BaSr2O3 (space group No. 63) / PBEsol / low-frequency dielectric constant: 18